Simulation summary

Calculations on cubic CuLaMg2 (F-43m) with DFT (LDA) yield a volume of 21.3 Å³ per atom.